| formula | case | method | remark | result |
|---|---|---|---|---|
| non-crystalline InGaZnO4 carrying 6.9 OH per nm² of surface | C atom (in C6H18N3Si; bonded to 3 H and N; one of 6 alike) of reacted SiH(NMe2)3 (split into C6H18N3Si (on O) and H (on Ga)), adsorbate coverage of 0.86 per nm² | HSE06 ΔSCF on r2SCAN+rVV10 geometries | its lab check passed, but had no case like this; one small patch, and a learned potential made the glass; the surface is metastable, as it has a lower form; other products may be lower | C 1s core ionization energy (relative to the vacuum level of the surface with no adsorbate, calibrated using one experimental peak) 290.78 eV |
| non-crystalline SiO2 with 4.1 surface OH groups per square nanometer | reaction O-[C5H13O2Si]* + HfCp(NMe2)3 → O-Hf(C5H5)(NMe2)2* + [C5H13O2Si]NMe2 (HfCp(NMe2)3 = (cyclopentadienyl)tris(dimethylamido)hafnium) at a full inhibitor layer of trimethoxy(propyl)silane (bound by Si(nPr)(OMe)3 + H* → SiC5H13O2* + CH4O; 2.8 per nm²), less one molecule per cell,, surface cell area 1.45 nm² | rev-vdW-DF2//r2SCAN+rVV10 | not checked against measurements; one patch of a glass that a learned potential made; the separated products may be too high; the slab has a lower form | reaction energy to the fully separated products, referenced to the separated reactants 0.11 eV |